BEEF-vdW predicts that orthorhombic Mg$_2$NiS$_2$O$_2$ [Cmmm, #65] has a DOS near E$_F$ (about ±0.4 eV) of 0.313 states/eV per atom, a DOS spin polarization near E$_F$ of 24.66 % and a maximum site-projected spin moment of 0.491 Bohr magnetons.
HSE06 hybrid DFT predicts that a (10$\bar{1}$0)-oriented hexagonal Hf$_6$AuAs$_2$ surface [P$\bar{6}$2m, #189] (6.4 Å thick layer) has a DOS near E$_F$ (about ±0.2 eV) of 0.607 states/eV per atom.
HISS+SOC predicts that a (0 0 1)-oriented monoclinic Sr$_2$VN$_3$ surface [C2/c, #15] (18.3 Å thick layer) has a conduction band minimum below the vacuum level of 1.62 eV.
r2SCAN meta-GGA predicts that V substituting for Mo in scheelite-type CaMoO4 [I41/a] (1 in 8) has a cell parameter a of 5.213 Å, a c lattice constant of 11.41 Å, a mean dopant-site bond length (CN = 4) of 1.721 Å and a relative change in volume per atom of -0.288 %.
TM gives a neutral gallium-site vacancy (V$_{\mathrm{Ga}}$) (site 1 of 6) in triclinic InGa$_6$AlSb$_8$ [P1, #1] (32-atom cell, chemical potentials of the pure elements) (remark: doubtful: it includes the strain energy of another functional's geometry) a formation energy E$_f$ of 1.86 eV.
r2SCAN+rVV10 predicts that tetragonal Sc$_5$Al$_3$ [I4/mmm, #139] has a formation energy of -0.38 eV per atom.
GGA-PBEsol gives a (10$\bar{1}$0) surface slab of ordered Ba$_{0.5}$Sr$_{0.5}$ (around 11 Å in thickness) a DOS near E$_F$ (about ±0.2 eV) of 1.762 states/eV per atom.
GGA-PBEsol gives a neutral H interstitial in Pt3In [C2/m] (32-atom cell) a DOS near E$_F$ (about ±0.4 eV) of 0.600 states/eV per atom.
PET-MAD-S 1.6 (machine-learned potential) predicts that Pt2PdGe4 [R-3m] has a compression modulus of 121 GPa.
BEEF-vdW predicts that a (100) surface slab of Ce$_2$Pd$_2$Cd (approximately 12 Å thick, with La on the outermost Ce sites) has a DOS near E$_F$ (about ±0.2 eV) of 1.949 states/eV per atom, a DOS spin polarization near E$_F$ of 51.72 % and a maximum site-projected spin moment of 0.755 Bohr magnetons.
r2SCAN meta-GGA gives the (110) surface of MgHf3N [Cmcm] (9.4 Å film) a work function φ of 3.27 eV.
GGA-PBEsol gives tetragonal BaIrGa$_6$ [P4/mmm, #123] a DOS near E$_F$ (about ±0.4 eV) of 0.393 states/eV per atom.
B3LYP gives a magnesium dopant on an antimony site (Mg$_{\mathrm{Sb}}$) in orthorhombic Rb$_2$SbF$_5$ (rubidium pentafluoroantimonate) [Cmcm, #63] (1 in every 4 substituted) a calculated max. energy gap near E$_F$ of 3.504 eV, a calculated gap between the highest occupied and lowest unoccupied levels of 2.131 eV, a total spin magnetic moment of the cell of 1 Bohr magnetons and a maximum site-projected spin moment of 0.203 Bohr magnetons.
GGA-PBEsol gives triclinic Ag$_4$Hg$_2$Ge$_2$Te$_3$SSe$_4$ [P1, #1] a cell volume per atom of 27.2 Å³ per atom.
PET-OMat-S (machine-learned potential) gives tetragonal Sc$_8$Co$_3$Au$_3$Cu$_2$ [I4/mmm, #139] an arithmetic mean of the Voigt and Reuss shear moduli of 33.92 GPa, a Hill Young's modulus E$_H$ of 91.28 GPa, a highest phonon frequency at q = 0 for the cell used in the calculation of 252.2 cm^-1, a formation energy referenced to the P4/mmm phases of Sc$_4$Au$_3$Cu and Sc$_4$Co$_3$Cu of 49.85 meV per atom, a VRH Poisson's ratio of 0.346 and a longitudinal wave velocity of the polycrystalline aggregate of 4.403 km s⁻¹.
HSE06 hybrid DFT predicts that a (1 0 0)-oriented tetragonal Y$_2$Zn$_2$Al surface [P4/mbm, #127] (10.4 Å thick layer) has a work function φ of 2.94 eV.